First-principles data

According to r2SCAN+rVV10, Fr2Pb2O3 (space group I213) has a mean electron mass of 0.63 m_e.
According to r2SCAN+rVV10 shifted to the HSE06 gap, Lu2NBr3 (space group C2/m) has an onset of direct absorption at 1 per μm of 3.61 eV, a calculated onset above band gap of 0.72 eV, an onset of direct absorption at 10 per μm of 5.05 eV, a direct absorption at 589 nm of 0.00 per μm and an efficiency of an ideal solar cell 0.5 μm thick by direct absorption of 1.1 %.
According to DFT-r2SCAN, Ba8Zr3Sb4O24 (space group I4/mmm) has an electron mass (in the ab plane) of 0.47 m_e and an electron mass (along c) of 1.2 m_e.
According to DFT-r2SCAN, EuZn2As2 (space group P-3m1) has a mean Bader basin volume (Eu) of 20.2 Å³, a mean Bader basin volume (Zn) of 15.4 Å³ and a mean Bader basin volume (As) of 28.6 Å³.
According to DFT-r2SCAN, YMgZn (space group Pnma) has a wavelength (dip in reflectance) of 620 nm and a reflectance (dip in reflectance) of 48 %.
At the DFT-r2SCAN level, TiTaNiPt (space group P4mm) shows an electrons per atom (filled shells, Ti 3d) of 2.9, a band centre from the Fermi level (filled shells, Ti 3d) of -1.96 eV, an electrons per atom (filled shells, Ta 5d) of 4.0, a band centre from the Fermi level (filled shells, Ta 5d) of -2.33 eV, an electrons per atom (filled shells, Ni 3d) of 8.8 and a band centre from the Fermi level (filled shells, Ni 3d) of -1.98 eV.
At the DFT-r2SCAN level, HfTaFe2 (space group P4/mmm) shows a resistivity times mean free path along worst axis of 14.3 ×10⁻¹⁶ Ω m².
According to DFT-r2SCAN, CaPt2Zn9 (space group I41/amd) has a permittivity at 633 nm (ε1) of -13 and a permittivity at 633 nm (ε2) of 19.
According to DFT-r2SCAN, MnPd15Sb4 (space group P4/mmm) has a mean Bader basin volume (Mn) of 11.3 Å³, a mean Bader basin volume (Pd) of 16.0 Å³ and a mean Bader basin volume (Sb) of 17.1 Å³.
According to r2SCAN+rVV10, orthorhombic SiP2 (space group Pnma) has an elastic constant (C44) of 10.9 GPa, an elastic constant (C55) of 16.9 GPa and an elastic constant (C66) of 46.2 GPa.
At the DFT-r2SCAN level, InGa12Al6 (space group R-3m) shows an electrons per atom (filled shells, Ga 4p) of 2.0, a band centre from the Fermi level (filled shells, Ga 4p) of -3.91 eV, an electrons per atom (filled shells, Al 3p) of 1.9 and a band centre from the Fermi level (filled shells, Al 3p) of -4.57 eV.
According to r2SCAN+rVV10, Cs2NaLuAt6 (space group Fm-3m) has a volume of 47.1 Å³/atom.
According to DFT-r2SCAN, Y3AgGa12 (space group P4/mmm) has a mean Bader basin volume (Y) of 15.4 Å³, a mean Bader basin volume (Ag) of 18.2 Å³ and a mean Bader basin volume (Ga) of 19.7 Å³.
According to DFT-r2SCAN, Y4Ni2Zn5 (space group P2/m) has a mean Bader charge (Y) of 1.54 e, a mean Bader charge (Ni) of -1.23 e and a mean Bader charge (Zn) of -0.74 e.
At the r2SCAN+rVV10 level, K2SiCl6 (space group Fm-3m) shows a field gradient Vzz (K) of 0.00 ×10²¹ V/m², a field gradient Vzz (Si) of 0.00 ×10²¹ V/m², a field gradient Vzz (Cl) of 18.0 ×10²¹ V/m², a field gradient's asymmetry (Cl) of 0.00, a quadrupole coupling size (Cl) of 35.6 MHz and a highest NQR line (Cl) of 17.8 MHz.
At the DFT-r2SCAN level, ordered Mg0.5Zn1.5Ni (space group P6/mmm) shows a mean Bader charge (Mg) of 1.58 e, a mean Bader charge (Ni) of -0.67 e and a mean Bader charge (Zn) of -0.08 e.